Simulation summary

[RPBE on rescaled r2SCAN geometries] VN (vanadium(III) nitride) [P-6m2], Cl interstitial, host N forced off its site and replaced there by Cl, exposed to 1 bar HCl + 1 bar H2, compound formation suppressed (remark: not checked against measurements; the lowest interstitial has a host atom off its site, which may take a high barrier to reach; in the undisturbed crystal it would dissolve less, bind to vacancies much more strongly and perhaps move faster; the small cell strains the interstitial, raising its energy): log10 of the chlorine solubility (atoms per host atom) at 100 °C = -131.2, log10 of the chlorine solubility (atoms per host atom) at 400 °C = -75.0, log10 of the chlorine solubility (atoms per host atom) at 800 °C = -48.9